According to PBEsol, Ag4Ni [C2/m] has a density of states N(E) averaged over approximately EF ± 0.4 eV of 0.624 states/eV per atom and a highest phonon frequency at q = 0 for the cell used in the calculation of 235.8 1/cm.

According to HSE06, Ca8AgPd3 [P422] has a density of states N(E) averaged over approximately EF ± 0.4 eV of 0.520 states/eV per atom.

At the PBEsol+SOC level, zinc-blende Sn0.5Ge0.5 shows a density of states N(E) averaged over approximately EF ± 0.4 eV of 0.069 states/eV per atom and a mixing enthalpy (reference states: Ge and Sn, both in space group Fd-3m) of 26.31 meV atom⁻¹.

At the HSE06 level, BaPdZnSi [R3m] shows a density of states N(E) averaged over approximately EF ± 0.4 eV of 0.396 states/eV per atom.

According to r2SCAN+D3(BJ), SrMg3Ga [Cmcm] has a density of states N(E) averaged over approximately EF ± 0.4 eV of 0.523 states/eV per atom.

At the r2SCAN level, ordered Sc2In0.5Al0.5 [Amm2] shows a density of states N(E) averaged over approximately EF ± 0.4 eV of 1.070 states/eV per atom.

According to r2SCAN+D3(BJ)-ATM, La3P2 [C2/m] has a density of states N(E) averaged over approximately EF ± 0.4 eV of 0.753 states/eV per atom.

According to r2SCAN, pyrite-type SiP2 [Pa-3] has a density of states N(E) averaged over approximately EF ± 0.4 eV of 0.104 states/eV per atom.

At the HISS+SOC level, Ba6NaCd2In3 [Immm] (+1% biaxial strain in the (010) plane) shows a density of states N(E) averaged over approximately EF ± 0.4 eV of 0.709 states/eV per atom, a strain energy of 0.829 meV atom⁻¹ and an avg. in-plane stress (+ = tension) of 0.284 GPa.

According to HSE06, ordered ScAgAl0.5Ga0.5 [Amm2] has a density of states N(E) averaged over approximately EF ± 0.4 eV of 0.491 states/eV per atom.

According to r2SCAN, La3Bi6Sb2As [C2/m] has a density of states N(E) averaged over approximately EF ± 0.4 eV of 0.528 states/eV per atom, a highest phonon frequency at q = 0 for the cell used in the calculation of 137.6 1/cm and a ΔE_mix vs. P4/mmm LaBi2Sb and P4/mmm LaBi2As of -2.432 meV atom⁻¹.

According to PBEsol, TiSb2Rh9 [P-3m1] (on the lattice of TiV2Rh9) has a density of states N(E) averaged over approximately EF ± 0.4 eV of 0.658 states/eV per atom.

According to HSE12s, SrAuCuSi2 [F222] has a density of states N(E) averaged over approximately EF ± 0.4 eV of 0.268 states/eV per atom.

At the HSE12s level, WAl [P-1] shows a density of states N(E) averaged over approximately EF ± 0.4 eV of 0.380 states/eV per atom.

At the PBEsol level, Li2ScMnSe4 [P2/m] shows a density of states N(E) averaged over approximately EF ± 0.4 eV of 0.237 states/eV per atom, a spin polarization P close to the Fermi level of 75.90 % and a largest atomic spin magnetic moment of 3.753 μ_B.

At the HISS level, Ni4In5Sn3 [P-43m] shows a density of states N(E) averaged over approximately EF ± 0.4 eV of 0.239 states/eV per atom.

According to WC, Pd8CuAu [Cmmm] has a density of states N(E) averaged over approximately EF ± 0.4 eV of 1.441 states/eV per atom.

At the WC level, AlCu [Cmmm] shows a density of states N(E) averaged over approximately EF ± 0.4 eV of 0.289 states/eV per atom.

According to optB86b-vdW, theta-Al2Cu [I4/mcm] has a density of states N(E) averaged over approximately EF ± 0.4 eV of 0.340 states/eV per atom.

According to r2SCAN, Pd3LiAg2O6 [P2/m] has a density of states N(E) averaged over approximately EF ± 0.4 eV of 0.358 states/eV per atom.

According to HSE06, PdInSn [F-43m] has a density of states N(E) averaged over approximately EF ± 0.4 eV of 0.320 states/eV per atom.

According to SOGGA, Ti8Zn3Pt [C2/m] has a density of states N(E) averaged over approximately EF ± 0.4 eV of 0.796 states/eV per atom and a ΔE_mix vs. I4/mmm Ti2Pt and I4/mmm Ti2Zn of -1.914 meV atom⁻¹.

According to PBEsol+SOC, FeCo3Al2 [P4/mmm] has a density of states N(E) averaged over approximately EF ± 0.4 eV of 0.517 states/eV per atom, a largest atomic spin magnetic moment of 2.785 μ_B and a maximum absolute site-resolved orbital moment m_orb of 0.052 μ_B.

At the rev-vdW-DF2 level, ordered NbAs0.125P0.875 [Cmm2] (at 6 GPa) shows a density of states N(E) averaged over approximately EF ± 0.4 eV of 0.256 states/eV per atom.

According to PBEsol, ZrV5N6 [P-3m1] has a density of states N(E) averaged over approximately EF ± 0.4 eV of 0.751 states/eV per atom, a Hill shear modulus of 159.9 GPa, a Young's modulus E in the Hill approximation of 411.9 GPa, a C11 of 516.3 GPa, a C12 of 210.5 GPa and a C13 of 242.8 GPa.

At the PBEsol level, B5N3AsP [Amm2] shows a density of states N(E) averaged over approximately EF ± 0.4 eV of 0.135 states/eV per atom and a highest phonon frequency at q = 0 for the cell used in the calculation of 1432 1/cm.

At the r2SCAN level, ordered SrZn0.5Hg1.5Al2 [Amm2] shows a density of states N(E) averaged over approximately EF ± 0.4 eV of 0.316 states/eV per atom, a highest phonon frequency at q = 0 for the cell used in the calculation of 271.5 1/cm and a ΔE_mix vs. I4/mmm SrZn2Al2 and I4/mmm SrHg2Al2 of -11.38 meV atom⁻¹.

At the TM level, ZrScSb [P4/nmm] shows a density of states N(E) averaged over approximately EF ± 0.4 eV of 0.895 states/eV per atom.

At the r2SCAN+D3(BJ)-ATM level, ordered Ti2BiSb2.5As0.5 [Amm2] (-2.4% biaxial strain in the (010) plane) shows a density of states N(E) averaged over approximately EF ± 0.4 eV of 0.367 states/eV per atom, a strain energy of 15.79 meV atom⁻¹ and an avg. in-plane stress (+ = tension) of -5.120 GPa.

According to r2SCAN, Ti3InN2 [P63/mmc] has a density of states N(E) averaged over approximately EF ± 0.4 eV of 0.510 states/eV per atom.

At the r2SCAN+SOC level, CaMg2PdPt [Cmcm] shows a density of states N(E) averaged over approximately EF ± 0.4 eV of 0.344 states/eV per atom.

According to TM, HfTiGe [Ima2] has a density of states N(E) averaged over approximately EF ± 0.4 eV of 0.548 states/eV per atom and a ΔE_mix vs. I4/mcm Hf2Ge and I4/mcm Ti2Ge of 22.79 meV atom⁻¹.